formula  system  method  remark  result
amorphous In-Ga-Zn-O (In:Ga:Zn = 1:3:2)  Ga atom (bonded to 4 O; 3.93 Å from the defect) at interstitial H (charge -1; as H on metal; nearest metals Zn at 1.8 Å, In at 1.8 Å, Ga at 2.6 Å, Zn at 2.9 Å and Zn at 3.0 Å)  r2SCAN  such values missed their lab check; a learned potential made the glass; usually not the lowest form at this charge; the sign means little, as η is near 1  ⁷¹Ga NMR quadrupolar coupling parameter C_Q 9.2 MHz; EFG tensor asymmetry 0.91
a-InGaZnO₄ model prepared by cooling at 3 K/ps  Ga atom (bonded to 4 O; 3.60 Å from the defect) at an O vacancy holding one H (charge -1; as H on metal; the missing O was bonded to 2 Ga and 1 Zn; nearest metals Zn at 1.4 Å, Ga at 1.4 Å, Ga at 2.0 Å, Zn at 3.4 Å and Zn at 3.7 Å)  LAK on r2SCAN geometries  such values missed their lab check; a learned potential made the glass; it may ionize in a larger cell; metals trap two of the electrons, and in HSE06 such forms are almost never as stable as charge +1  ⁷¹Ga NMR quadrupolar coupling parameter C_Q 30.2 MHz
a-InGaO (In:Ga = 1:5)  Ga atom (with a share of the trapped electrons; neighbours O at 1.91, 1.92 and 1.96 Å; nearest metal Ga at 2.57 Å; 1.44 Å from the defect) at an O vacancy (charge 0; the missing O was bonded to 3 Ga; nearest metals Ga at 1.4 Å, Ga at 1.5 Å, Ga at 2.3 Å, Ga at 2.7 Å and Ga at 3.4 Å)  HSE06 on r2SCAN geometries  such values missed their lab check; a learned potential made the glass; includes a lasting rearrangement of the glass; the sign means little, as η is near 1  ⁷¹Ga NMR quadrupolar coupling parameter C_Q -17.1 MHz; EFG tensor asymmetry 0.89
a-GaZnO (Ga:Zn = 5:1)  Ga atom (with a share of the trapped electrons; neighbours O at 1.90, 1.98 and 1.98 Å; nearest metal Ga at 2.58 Å; 1.62 Å from the defect) at an O vacancy (charge 0; the missing O was bonded to 2 Ga and 1 Zn; nearest metals Ga at 1.6 Å, Ga at 1.8 Å, Zn at 2.5 Å, Ga at 3.0 Å and Ga at 3.3 Å)  r2SCAN  such values missed their lab check; a learned potential made the glass  ⁷¹Ga NMR quadrupolar coupling parameter C_Q 32.0 MHz; EFG tensor asymmetry 0.39
amorphous In-Ga-Zn-O (In:Ga:Zn = 1:1:2)  Ga atom (with a share of the trapped electrons; neighbours O at 1.90, 1.93 and 2.06 Å; nearest metal Zn at 2.67 Å; 3.5 Å from the defect) at an O vacancy holding one H (charge -1; as H on metal; the missing O was bonded to 2 Ga and 1 Zn; nearest metals Ga at 1.6 Å, Zn at 2.0 Å, In at 3.0 Å, Zn at 3.2 Å and Zn at 3.4 Å)  LAK on r2SCAN geometries  such values missed their lab check; a learned potential made the glass; it may ionize in a larger cell; metals trap two of the electrons, and in HSE06 such forms are almost never as stable as charge +1; includes a lasting rearrangement of the glass; the sign means little, as η is near 1  ⁷¹Ga NMR quadrupolar coupling parameter C_Q 21.5 MHz; EFG tensor asymmetry 0.91
amorphous In-Ga-Zn-O (In:Ga:Zn = 3:1:1)  Ga atom (bonded to 5 O; 3.97 Å from the defect) at interstitial H (charge -1; as a hydroxyl; nearest metals Zn at 2.3 Å, Zn at 2.5 Å, In at 2.5 Å, In at 2.8 Å and Ga at 3.0 Å)  HSE06 on r2SCAN geometries  such values missed their lab check; a learned potential made the glass; metals trap two of the electrons, and in HSE06 such forms are almost never as stable as charge +1; includes a lasting rearrangement of the glass  ⁷¹Ga NMR quadrupolar coupling parameter C_Q -18.1 MHz
amorphous In-Ga-Zn oxide (In:Ga:Zn = 2:1:1)  Ga atom (bonded to 4 O; 3.81 Å from the defect) at an O vacancy (charge 0; the missing O was bonded to 2 Ga and 1 Zn; nearest metals Ga at 1.4 Å, Ga at 1.5 Å, Zn at 2.1 Å, Ga at 2.8 Å and Ga at 3.7 Å)  LAK on r2SCAN geometries  such values missed their lab check; a learned potential made the glass  ⁷¹Ga NMR quadrupolar coupling parameter C_Q 17.9 MHz
non-crystalline Ga₂O₃  Ga atom (bonded to 4 O; 2.54 Å from the defect) at interstitial H (charge -1; as H on metal; nearest metals Ga at 1.6 Å, Ga at 2.5 Å, Ga at 2.6 Å, Ga at 2.8 Å and Ga at 3.7 Å)  r2SCAN  such values missed their lab check; a learned potential made the glass; usually not the lowest form at this charge; includes a lasting rearrangement of the glass  ⁷¹Ga NMR quadrupolar coupling parameter C_Q 20.4 MHz; EFG tensor asymmetry 0.33
amorphous In-Ga-Zn oxide (In:Ga:Zn = 3:1:2)  Ga atom (bonded to 4 O; 3.91 Å from the defect) at an O vacancy holding one H (charge +1; as H on metal; the missing O was bonded to 3 In; nearest metals In at 2.0 Å, In at 2.0 Å, In at 2.2 Å, Ga at 3.5 Å and Zn at 3.7 Å)  LAK on r2SCAN geometries  such values missed their lab check; a learned potential made the glass  ⁷¹Ga NMR quadrupolar coupling parameter C_Q -16.9 MHz
a-GaZnO (Ga:Zn = 2:1)  Ga atom (bonded to 4 O; 3.94 Å from the defect) at an O vacancy holding one H (charge +1; as H on metal; the missing O was bonded to 3 Ga; nearest metals Ga at 1.8 Å, Ga at 2.0 Å, Ga at 2.3 Å, Ga at 3.3 Å and Zn at 3.4 Å)  HSE06 on r2SCAN geometries  such values missed their lab check; a learned potential made the glass  ⁷¹Ga NMR quadrupolar coupling parameter C_Q 12.2 MHz
amorphous In-Ga-Zn-O (In:Ga:Zn = 10:1:1)  Ga atom (bonded to 4 O; 3.80 Å from the defect) at an O vacancy (charge 0; the missing O was bonded to 3 In; nearest metals In at 1.4 Å, In at 2.1 Å, In at 2.2 Å, In at 3.2 Å and In at 3.6 Å)  r2SCAN  such values missed their lab check; a learned potential made the glass  ⁷¹Ga NMR quadrupolar coupling parameter C_Q 13.4 MHz; EFG tensor asymmetry 0.74
a-InGaO (In:Ga = 1:1)  Ga atom (bonded to 4 O; 3.60 Å from the defect) at interstitial H (charge -1; as H on metal; nearest metals In at 1.7 Å, In at 2.0 Å, Ga at 3.2 Å, Ga at 3.5 Å and In at 3.5 Å)  r2SCAN  such values missed their lab check; a learned potential made the glass; usually not the lowest form at this charge; includes a lasting rearrangement of the glass  ⁷¹Ga NMR quadrupolar coupling parameter C_Q 20.2 MHz; EFG tensor asymmetry 0.36
amorphous In-Ga-Zn oxide (In:Ga:Zn = 1:2:1)  Ga atom (neighbours O at 1.85, 1.96 and 1.99 Å; H at 1.55 Å; nearest metal Zn at 3.15 Å; 1.55 Å from the defect) at an O vacancy holding one H (charge +1; as H on metal; the missing O was bonded to 3 Ga; nearest metals Ga at 1.7 Å, Ga at 2.7 Å, Zn at 3.2 Å, Ga at 3.3 Å and Zn at 3.5 Å)  r2SCAN  such values missed their lab check; a learned potential made the glass  ⁷¹Ga NMR quadrupolar coupling parameter C_Q -29.9 MHz; EFG tensor asymmetry 0.88
amorphous In-Ga-Zn oxide (In:Ga:Zn = 2:2:1)  Ga atom (bonded to 4 O; 2.54 Å from the defect) at interstitial H (charge +1; as a hydroxyl; nearest metals Ga at 2.5 Å, Ga at 2.5 Å, In at 2.6 Å, Ga at 2.7 Å and In at 3.1 Å)  HSE06 on r2SCAN geometries  such values missed their lab check; a learned potential made the glass  ⁷¹Ga NMR quadrupolar coupling parameter C_Q -12.5 MHz
amorphous In-Ga-Zn-O (In:Ga:Zn = 3:2:1)  Ga atom (bonded to 5 O; to 4 O without the defect; 2.62 Å from the defect) at interstitial H (charge -1; as a hydroxyl; nearest metals Zn at 2.6 Å, Ga at 2.6 Å, In at 2.8 Å, Ga at 2.9 Å and Zn at 3.3 Å)  r2SCAN  such values missed their lab check; a learned potential made the glass; metals trap two of the electrons, and in HSE06 such forms are almost never as stable as charge +1; includes a lasting rearrangement of the glass  ⁷¹Ga NMR quadrupolar coupling parameter C_Q 9.9 MHz; EFG tensor asymmetry 0.55
a-InGaO (In:Ga = 1:2)  Ga atom (bonded to 5 O at 1.87 to 1.99 Å), non-defective cell, melt-quench realization 2  r2SCAN with semicore states  such values missed their lab check; a learned potential made the glass  ⁷¹Ga NMR quadrupolar coupling parameter C_Q -6.4 MHz
amorphous In-Ga-Zn-O (In:Ga:Zn = 4:2:3)  Ga atom (with a share of the trapped electrons; neighbours O at 1.86, 1.90 and 1.94 Å; nearest metal In at 2.76 Å; 3.07 Å from the defect) at interstitial H (charge -1; as a hydroxyl; nearest metals Zn at 2.7 Å, Ga at 2.7 Å, Zn at 2.7 Å, In at 2.8 Å and In at 3.0 Å)  HSE06 on r2SCAN geometries  such values missed their lab check; a learned potential made the glass; metals trap two of the electrons, and in HSE06 such forms are almost never as stable as charge +1; includes a lasting rearrangement of the glass  ⁷¹Ga NMR quadrupolar coupling parameter C_Q 17.7 MHz; EFG tensor asymmetry 0.66
amorphous In-Ga oxide (In:Ga = 2:1)  Ga atom (neighbours O at 1.83, 1.87 and 1.88 Å; H at 1.54 Å; nearest metal In at 3.22 Å; 1.54 Å from the defect) at interstitial H (charge -1; as H on metal; nearest metals Ga at 1.5 Å, Ga at 2.6 Å, Ga at 2.9 Å, In at 2.9 Å and In at 3.3 Å)  r2SCAN  such values missed their lab check; a learned potential made the glass; usually not the lowest form at this charge; includes a lasting rearrangement of the glass; the sign means little, as η is near 1  ⁷¹Ga NMR quadrupolar coupling parameter C_Q -22.5 MHz; EFG tensor asymmetry 0.90
amorphous Ga-Zn oxide (Ga:Zn = 1:5)  Ga atom (bonded to 4 O; to 5 O without the defect; 2.40 Å from the defect) at an O vacancy (charge +2; the missing O was bonded to 1 Ga and 3 Zn; nearest metals Zn at 2.1 Å, Zn at 2.2 Å, Zn at 2.3 Å, Ga at 2.4 Å and Zn at 3.5 Å)  LAK on r2SCAN geometries  such values missed their lab check; a learned potential made the glass; includes a lasting rearrangement of the glass; the sign means little, as η is near 1  ⁷¹Ga NMR quadrupolar coupling parameter C_Q 12.7 MHz
amorphous In-Ga-Zn-O (In:Ga:Zn = 1:4:1)  Ga atom (bonded to 5 O; to 6 O without the defect; 3.82 Å from the defect) at an O vacancy holding one H (charge -1; as H on metal; the missing O was bonded to 3 Ga; nearest metals Ga at 1.8 Å, Ga at 2.0 Å, Ga at 2.3 Å, In at 2.8 Å and Ga at 2.9 Å)  r2SCAN  such values missed their lab check; a learned potential made the glass; metals trap two of the electrons, and in HSE06 such forms are almost never as stable as charge +1; includes a lasting rearrangement of the glass  ⁷¹Ga NMR quadrupolar coupling parameter C_Q 10.0 MHz; EFG tensor asymmetry 0.89
amorphous In-Ga-Zn oxide (In:Ga:Zn = 1:1:4)  Ga atom (bonded to 4 O; 3.98 Å from the defect) at an O vacancy (charge +2; the missing O was bonded to 1 In, 1 Ga and 1 Zn; nearest metals In at 2.3 Å, Zn at 2.5 Å, Ga at 2.7 Å, In at 3.4 Å and In at 3.5 Å)  HSE06 on r2SCAN geometries  such values missed their lab check; a learned potential made the glass  ⁷¹Ga NMR quadrupolar coupling parameter C_Q 10.0 MHz
amorphous In-Ga-Zn-O (In:Ga:Zn = 5:1:6)  Ga atom (bonded to 4 O; 3.90 Å from the defect) at interstitial H (charge +1; as a hydroxyl; nearest metals Zn at 2.5 Å, Zn at 2.6 Å, In at 2.7 Å, In at 3.0 Å and Zn at 3.3 Å)  r2SCAN  such values missed their lab check; a learned potential made the glass; the sign means little, as η is near 1  ⁷¹Ga NMR quadrupolar coupling parameter C_Q 18.5 MHz; EFG tensor asymmetry 0.92